Computed values

- substitutional nitrogen (N_O) with additional hydrogen near the a-Al2O3/a-In3GaZn2O8 heterointerface, within non-crystalline In3GaZn2O8, 2.4 Å from interface no. 1: hybrid DFT (HSE06) (remark: one site in one model; a metastable level; the glass itself may hold the carrier; includes a wider rearrangement of the stack; this method missed its lab check) trap energy ET − EV for the +3/+2 transition, with respect to the a-In3GaZn2O8 valence band 1.53 eV
- C on O's site with added H near the interface of amorphous HfO2 on amorphous In3GaZn2O8, 0.5 Å into the amorphous In3GaZn2O8 from interface 1: HISS (remark: one site in one model; a metastable level in HSE06; the glass itself may hold the carrier; the same calculation in HSE06 missed its lab check) trap energy ET − EV for the +2/+1 transition, with respect to the a-In3GaZn2O8 valence band 2.59 eV, trap energy ET − EV for the +1/0 transition, with respect to the a-In3GaZn2O8 valence band 2.89 eV, trap energy ET − EV for the 0/-1 transition, with respect to the a-In3GaZn2O8 valence band 2.61 eV